compound  space group  system  method  remark  result
orthorhombic HfO2  Pca21, #29  nitrogen-for-oxygen substitution (NO), in its lowest form at each charge  HSE  its two charges lie on unlike sites or axes; not checked against measurements  acceptor ionization energy (0/-1) 1.93 eV; shift per unit pressure of the (0/-1) defect level measured from the valence band edge, E_T − E_V 5 meV/GPa; pressure coefficient of E_C − ε(0/-1) 4 meV/GPa
4H-SiC  -  interstitial fluorine atom (F(i))  DD-RSH-CAM  a lower state may be missing; this method missed its lab check  transition level (+1/-1) above E_v 1.09 eV; transition level (+1/-1) below E_c 2.25 eV